Computed values

orthorhombic ordered WGe0.75Si1.25 [#38], Al-on-Si substitution (Al_Si) (next to 3 Ge, 2 Si and 5 W), 5% Al-doped by optB88-vdW -> electronic density of states near the Fermi level (within about 0.4 eV) 0.208 states/eV per atom